We ran PET-OMat-S (machine-learned potential) on tetragonal ordered Mg0.5Hg0.5S (P-4m2) and found that its volume is 24.9 Å³/atom.
We ran rev-vdW-DF2 on PbGeO2 (Cm) (at 2 GPa) and found that its volume is 16.4 Å³/atom.